| compound | space group | system | method | remark | result |
|---|---|---|---|---|---|
| RuAl (ruthenium aluminide) | No. 221 | step along [1-10] on the (110) surface, stepped (5 5 -1) surface, 14.9 Å terraces separated by unreconstructed monolayer-high steps, edge termination favored by PBEsol at the middle of the chemical potential range, least coordinated site Al with 7 neighbors, 0.5 Al atoms per period above the bulk-plus-terrace count, evaluated for the Ru atom having 11 neighbors in a 3.09 Å radius | DFT-PBEsol | - | atomic shift from the bulk-truncated position perpendicular to the vicinal plane (positive toward the vacuum) 0.05 Å; average change from bulk in the lengths of bonds to neighboring atoms 0.4 %; centre of the occupied d band (εd − EF) -1.91 eV |
| fcc Cu(111)/HfN(001)/fcc Cu(111) junction with 4 atomic layers of rock-salt HfN | - | stacked bottom to top, 15:8:15 surface unit cells, max. strain 1.8%, parallel close-packed directions, aligned electrodes | DFT-PBEsol | the same calculation in r2SCAN missed its lab check; an idealized interface | interfacial adhesion energy of the top Cu on HfN 1.92 J/m² |
| amorphous InGaZnO4 with no adsorbates or capping groups | - | etch step *ZnBr + HBr(g) → *ZnBr-Br + H (on 1 O) (HBr splitting its H-Br bond; once the site has reacted with 1 HBr), at a site with one Zn that starts bonded to O at 1.95, O at 2.03, O at 2.04 and Br at 2.41 Å, 1.16 nm² cell | r²SCAN+rVV10 | one patch of a glass that a learned potential made | final-state length of the newly formed Zn–Br bond 2.35 Å |
| H atom transfer from adsorbed CH3C(CH)N to the Al-terminated Al3Ta(110) surface, leaving CH3C(C)N* | - | - | harmonic transition-state theory on optB88-vdW//rev-vdW-DF2 | the same calculation in rev-vdW-DF2 missed its lab check on barriers; no saddle, as the path falls straight to the products | base-10 logarithm of the forward reaction rate constant in s⁻¹ at 200 °C -2.7; base-10 logarithm of the forward reaction rate constant in s⁻¹ at 300 °C -0.2; base-10 logarithm of the forward reaction rate constant in s⁻¹ at 400 °C 1.6; log10 of the reverse reaction rate per site in s⁻¹ at unit coverages and 300 °C 2.7 |